Calculated properties

BiScRa2O6 (Fm-3m) by r²SCAN (remark: without LO-TO splitting) -> top zone-centre optical mode 670 1/cm
ordered Sn0.1Ge0.3Si0.6 (Imm2) by r²SCAN (remark: without LO-TO splitting) -> top zone-centre optical mode 482 1/cm
chalcopyrite ZnSnAs2 (I-42d), -1% biaxial strain in the (001) plane by PET-MAD-S 1.6 (machine-learned potential) (remark: without LO-TO splitting) -> top zone-centre optical mode 242 1/cm
SnW2S3Se3 (Cm) by PET-OMAD-S+D3(BJ) (machine-learned potential) (remark: without LO-TO splitting) -> top zone-centre optical mode 365 1/cm
TiTaWC3 (P-6) by BEEF-vdW (remark: without LO-TO splitting) -> top zone-centre optical mode 657 1/cm
ZrBa2GeO6 (P4/mmm) by MACE-MPA-0 (machine-learned potential) (remark: without LO-TO splitting) -> top zone-centre optical mode 668 1/cm
Zn4YCa (Immm) by HSE06 (remark: without LO-TO splitting) -> top zone-centre optical mode 205 1/cm
WIrO4 (I41md) by MACE-MPA-0 (machine-learned potential) (remark: without LO-TO splitting) -> top zone-centre optical mode 567 1/cm
CoFe3B2 (Fmm2) by r²SCAN (remark: without LO-TO splitting) -> top zone-centre optical mode 580 1/cm
CdZn2BeTe4 (P-42m) by r²SCAN (remark: without LO-TO splitting) -> top zone-centre optical mode 398 1/cm
CuRuTi (I4mm) by PET-MAD-S 1.6 (machine-learned potential) (remark: without LO-TO splitting) -> top zone-centre optical mode 264 1/cm
rhombohedral graphite (carbon) (R-3m), -2% uniaxial strain parallel to [11-20] by LDA (remark: without LO-TO splitting) -> top zone-centre optical mode 1651 1/cm [measured: unstrained C (diamond, Fd-3m): highest zone-centre phonon 1332 cm⁻¹ (single crystal, T2g, Raman)]